First-principles data

## Ni4Zn3Al6Si (P63/mmc, No. 194)
DFT (r2SCAN) results
remark: the crystal is unstable
energy given off on taking up solid Al: 0.23 eV per Al atom

## Sc3InB4 (P-6m2, No. 187)
DFT (r2SCAN) results
remark: the crystal is unstable
energy given off on taking up solid Al: 0.76 eV per Al atom

## C14 Ti2Ni3Si
DFT (r2SCAN) results
remark: the crystal is unstable
energy given off on taking up solid Al: 1.33 eV per Al atom

## Nb2SiS (Pmm2, No. 25)
DFT (r2SCAN) results
remark: the crystal is unstable
energy given off on taking up solid Al: 4.58 eV per Al atom

## DyNi2Si (Pnma, No. 62)
DFT (r2SCAN) results
energy given off on taking up solid Al: 0.97 eV per Al atom
mass that the first step takes up as Al: 4.9 %

## Ti3InB4 (P-6m2), species: Al, start: crystal
BEEF-vdW results
energy given off on taking up solid Al: 0.51 eV per Al atom
mass that the first step takes up as Al: 17.9 %

## ZrGa3 (I4/mmm, No. 139)
DFT (r2SCAN) results
remark: the crystal is unstable
energy given off on taking up solid Al: 0.26 eV per Al atom

## ZrNbGa2Al4 (P4mm, No. 99)
DFT (r2SCAN) results
energy given off on taking up solid Al: 0.00 eV per Al atom
mass that the first step takes up as Al: 0.0 %